Simulation summary

Calculations on BaIr2S4 in P21/m with HSE06 yield a theoretical min. direct gap of 2.28 eV.
With r2SCAN+rVV10, we obtain for orthorhombic CsRbAgTeBr in Cmc21, no. 36 a theoretical min. direct gap of 1.05 eV.
With HSE06, we obtain for Zn2SnSiP4 in I-4 a theoretical min. direct gap of 2.15 eV.
With HSE06+D3, we obtain for rhombohedral HgCd4S5 in R3m, no. 160 a theoretical min. direct gap of 1.58 eV, a mass per unit volume of 5.48 g/cm³ and an energy relative to the most stable decomposition products of 4 meV atom⁻¹. Measurements on HgCd4S5 (phase not stated) find a density of 5.492 g/cm³ (orthorhombic, calculated from X-ray cell).